Simulation summary

monoclinic hafnia (P21/c), P replacing O, charge 0, spin 1/2, on the O site with 3 Hf at a mean 2.08 Å, about C1 symmetry, nucleus: Hf with 6 O at 2.06 to 2.28 Å and 1 P at 2.45 Å, 2.45 Å from the atom with the most spin by HSE06 hybrid DFT (remark: this charge is never the stable one; the isotropic part lacks core polarization) -> principal component of A(¹⁷⁷Hf) with the smallest absolute value 67.8 MHz, principal component of A(¹⁷⁷Hf) with the second-largest magnitude 68.8 MHz, ¹⁷⁷Hf A-tensor eigenvalue of largest magnitude 90.3 MHz